DFT results

r²SCAN predicts that cubic Li₆FeH₈ (Fm-3m, cubic) has a shear elastic modulus of 37 GPa and a Young's modulus E of 86 GPa.